formula & space group & theory & result & measured \\
\hline
L12 Ni3Ge & #221 & r2SCAN+rVV10 & ρ_calc 9.46 g/cm³; energy above the lowest-energy combination of other phases -42 meV/atom; cohesive energy 4.96 eV atom⁻¹; Fermi-level density of states 0.53 per eV per atom & - \\
hexagonal RhScTe & #186 & DFT (r2SCAN) & ρ_calc 7.60 g/cm³; energy above the lowest-energy combination of other phases 174 meV/atom; cohesive energy 4.94 eV atom⁻¹ & - \\
rhombohedral YCaSrKTe4 & #160 & r2SCAN+rVV10 & ρ_calc 4.50 g/cm³; energy above the lowest-energy combination of other phases 82 meV/atom; cohesive energy 4.16 eV atom⁻¹ & - \\
CaGaAlSi & P-3m1 & DFT (r2SCAN) & ρ_calc 3.15 g/cm³; cohesive energy 3.73 eV atom⁻¹; Fermi-level density of states 0.201 per eV per atom & - \\
tetragonal Al2Ir3Co3 & #123 & DFT (r2SCAN) & ρ_calc 13.22 g/cm³; energy above the lowest-energy combination of other phases 30 meV/atom; cohesive energy 5.83 eV atom⁻¹; Fermi-level density of states 0.46 per eV per atom & - \\
Al3SbP2 & Cmc21 & r2SCAN+rVV10 & ρ_calc 3.19 g/cm³; energy above the lowest-energy combination of other phases 35 meV/atom; cohesive energy 4.05 eV atom⁻¹ & - \\
tetragonal TiLaN2 & #129 & DFT (r2SCAN) & ρ_calc 6.21 g/cm³; energy above the lowest-energy combination of other phases 56 meV/atom; cohesive energy 6.23 eV atom⁻¹; Fermi-level density of states 0.33 per eV per atom & - \\
monoclinic TiZnCu2O4 & #12 & DFT (r2SCAN) & ρ_calc 5.49 g/cm³; cohesive energy 4.97 eV atom⁻¹ & - \\
tetragonal Pt2Zr2Sc & #139 & DFT (PBEsol) & ρ_calc 11.09 g/cm³; energy above the lowest-energy combination of other phases 49 meV/atom; Fermi-level density of states 0.52 per eV per atom & - \\
hexagonal GaFe3Ge2 & #191 & DFT (r2SCAN) & ρ_calc 7.29 g/cm³; energy above the lowest-energy combination of other phases 1 meV/atom; cohesive energy 4.18 eV atom⁻¹; Fermi-level density of states 0.30 per eV per atom & - \\
cubic bismuth sesquioxide (Bi2O3) & #205 & r2SCAN+rVV10 & ρ_calc 8.76 g/cm³; energy above the lowest-energy combination of other phases 42 meV/atom; cohesive energy 4.03 eV atom⁻¹ & Bi2O3 (P21/c): cohesive energy 3.61 eV per atom (heats of formation); Bi2O3 (α (bismite), P21/c): density 9.371 g/cm³ (298 K, X-ray density) \\
tetragonal Ni4SrSb2 & #140 & DFT (r2SCAN) & ρ_calc 7.98 g/cm³; energy above the lowest-energy combination of other phases 51 meV/atom; cohesive energy 4.00 eV atom⁻¹; Fermi-level density of states 0.60 per eV per atom & - \\
Ce7Ni2O16 & Cmmm & r2SCAN+U & ρ_calc 6.94 g/cm³; energy above the lowest-energy combination of other phases 111 meV/atom & - \\
r-BS & R-3m & rev-vdW-DF2 & ρ_calc 2.61 g/cm³; energy above the lowest-energy combination of other phases -59 meV/atom & - \\
tetragonal PdCoFe5V & #123 & DFT (r2SCAN) & ρ_calc 8.29 g/cm³; energy above the lowest-energy combination of other phases 57 meV/atom; cohesive energy 4.70 eV atom⁻¹; Fermi-level density of states 0.47 per eV per atom & - \\
monoclinic SbTe2 & #12 & r2SCAN+D4 & ρ_calc 6.19 g/cm³; energy above the lowest-energy combination of other phases 51 meV/atom; Fermi-level density of states 0.12 per eV per atom & - \\